Calculated properties

According to RPBE on r2SCAN geometries, the (0001) I2 intrinsic stacking fault in hafnium (Hf) in P6_3/mmc (remark: not checked against measurements) has a fault energy of 292 mJ/m².

According to RPBE on r2SCAN geometries, the I1 stacking fault on (0001) in Ti in P63/mmc (under 3% compressive strain along the plane's normal, counting the work against that constant stress) (remark: not checked against measurements) has a fault energy of 188 mJ/m².

At the PBEsol on r2SCAN geometries level, the antiphase boundary on (110) in InP in F-43m (after sliding sideways from the ideal structure) (remark: not checked against measurements) shows a fault energy of 387 mJ/m².

At the LDA on r2SCAN geometries level, the (111) CTB in gallium(III) arsenide (GaAs) in F-43m (rotation twin, p = 10×10²⁰ cm⁻³) (remark: not checked against measurements) shows a fault energy of 23.2 mJ/m².

According to DFT (r2SCAN), the (111) CTB in zinc(II) selenide (ZnSe) in F-43m (rotation-type twin, normal tensile strain ε⊥ = 3%, enthalpy at the fixed stress of that strain) (remark: not checked against measurements) has a fault energy of 6.0 mJ/m².

At the HSE06 on r2SCAN geometries level, the single Shockley stacking fault (4,2) on (0001) in SiC in P63mc (6H polytype, Zhdanov numbers counted towards the Si face, under 2% compressive biaxial strain in the plane) (remark: not checked against measurements) shows a fault energy of 2.2 mJ/m².

At the LDA on r2SCAN geometries level, the anion-centered coherent twin boundary (CTB) on (111) in scandium mononitride (ScN) in Fm-3m (remark: not checked against measurements) shows a fault energy of 1396 mJ/m².

At the DFT (r2SCAN) level, the intrinsic SF on (111) in boron phosphide (BP) in F-43m shows a fault energy of 75.8 mJ/m² and a fault energy before relaxation of 89.4 mJ/m².